At the HISS level, a Si dangling bond (backed by one Ge, one O and one Si) with added Br near the interface of HfO2/SiO2 on Si0.75Ge0.25(001) strained to Si (0.6 Å into the Si0.75Ge0.25 from interface 1, the upper (001) face of Si0.75Ge0.25 against SiO2) (remark: one site in one model; the site was built around H, so may be tight; a lower structure may be missing; not checked against measurements) shows an energy change upon passivation, with atoms supplied by or released as Br2 molecules and the Fermi energy at the center of the Si0.75Ge0.25 bandgap (negative when exothermic) of -1.95 eV and a passivation reaction energy (negative if exothermic) from HBr, releasing 1/2 H2 (Fermi level at mid-gap of Si0.75Ge0.25) of -1.39 eV. According to HSE06, a Si dangling bond (backed by three O) with added Br near the interface of SiO2 on Si(001) (3.1 Å into the a-SiO2 from interface 1) (remark: one site in one model; the site was built around H, so may be tight; a lower structure may be missing; not checked against measurements) has an energy change on passivation, with atoms exchanged with Br2 molecules and the Fermi level at the centre of the silicon band gap (negative if energy is released) of -3.12 eV and a passivation reaction energy ΔE_r (products minus reactants, HBr source, 1/2 H2 by-product, E_F at mid-gap of Si) of -2.57 eV.